Computed values

Formula & Space group & Case & Theory & Work function [eV] \\
\hline
Co2Nb4PtSe12(40-1) surface & C2/m, #12 & no spin & r2SCAN+rVV10 & 5.3 \\
HfP2Sr(10-14) surface & R-3m, #166 & - & DFT (r2SCAN) & 3.7 \\
SrAl3Si & I4mm & (110) surface & DFT (r2SCAN) & 3.6 \\
Bi2O7Os2(100) surface & Fd-3m, #227 & - & DFT-PBEsol & 4.4 \\
Gd2Sn(10-10) surface & P63/mmc, #194 & - & DFT (r2SCAN) & 3.2 \\
Bi2GaSe4(0001) surface & R-3m, #166 & - & r2SCAN+rVV10 & 5.1 \\
BiInS2(100) surface & P21/m, #11 & - & r2SCAN+rVV10 & 4.7 \\
Sc3Si(110) surface & P42/n, #86 & - & DFT (r2SCAN) & 3.1 \\
GePtZn(110) surface & F-43m, #216 & - & DFT (r2SCAN) & 4.6 \\
Ni6WZn(001) surface & Cmmm, #65 & - & DFT (r2SCAN) & 4.6 \\
Gd6FeSb2 & P-62m & (10-10) surface & DFT (r2SCAN) & 3.2 \\
Co2FeMn(210) surface & Fm-3m, #225 & - & DFT (r2SCAN) & 4.1 \\